a free-standing (-111) film of 6 cation layers cut from monoclinic (P21/c) ZrO2, bare, doped with 1 Sn for Zr per 44 Å² cell, dopants in the middle layers; one-shot HSE06 on r2SCAN+rVV10 orbitals and geometries (remark: not checked against measurements; the k-mesh can miss a band edge); ionisation energy (mean of both faces): 7.59 eV; E_ea averaged over the two sides: 2.75 eV; calculated band gap E_g (counting any surface states): 4.85 eV
gaseous PF2, name: phosphorus difluoride; G0W0@ωB97X-D3(BJ)//ωB97X-D3(BJ) (remark: not checked against measurements); E_B of occupied level 1 (numbered from the HOMO, degenerate levels grouped): 9.2 eV; E_B of occupied level 2 (numbered from the HOMO, degenerate levels grouped): 13.1 eV; E_B of occupied level 3 (numbered from the HOMO, degenerate levels grouped): 14.0 eV; E_B of occupied level 4 (numbered from the HOMO, degenerate levels grouped): 16.0 eV; E_B of occupied level 5 (numbered from the HOMO, degenerate levels grouped): 16.7 eV; E_B of occupied level 6 (numbered from the HOMO, degenerate levels grouped): 17.1 eV